Computed values

We ran r2SCAN on ThRhC₂ (space group Amm2) and found that its energy of formation is -0.38 eV/atom.